First-principles data

With HSE, we obtain for a vacancy of O next to a vacancy of O in β-Ga2O3 (C2/m) (charge +1, spin 1/2, on the O site with 3 Ga at a mean 1.91 Å and the O site with 3 Ga at a mean 1.87 Å, about C1 symmetry, nucleus: Ga with 5 O at 1.91 to 2.04 Å, 3.34 Å from the atom with the most spin) (remark: this charge is never the stable one; the isotropic part lacks core polarization) a principal ⁶⁹Ga hyperfine value (smallest in size) of 222 MHz, a principal ⁶⁹Ga hyperfine value (middle in size) of 222 MHz and a principal ⁶⁹Ga hyperfine value (largest in size) of 263 MHz.